Computed values

amorphous SiO2 with 4.1 OH per nm², reaction O-H* + GaMe3 → O-GaMe2* + CH4 (GaMe3 = trimethylgallium), 1.45 nm² cell
functional: optB88-vdW//r²SCAN+rVV10
remark: not checked against measurements; one patch of a glass that a learned potential made; the slab has a lower form
reaction energy to the adsorbed products, relative to the separated reactants: -1.84 eV
reaction energy between isolated reactants and isolated products: -1.73 eV
by-product desorption energy: 0.11 eV